| crystal | symmetry | method | vibrational free energy (50 K) [meV/atom] | vibrational free energy (100 K) [meV/atom] | vibrational free energy (200 K) [meV/atom] | vibrational free energy (298 K) [meV/atom] | vibrational free energy (600 K) [meV/atom] | vibrational free energy (1000 K) [meV/atom] |
|---|---|---|---|---|---|---|---|---|
| orthorhombic Ba2VO3F | Pmmn | r²SCAN+U | 48 | 45 | 31 | 8 | -102 | -306 |